* triclinic ZnYGaSe2STe (P1, triclinic), cell parameters taken from ZnInGaSe2STe: HISS calculated smallest direct gap 3.171 eV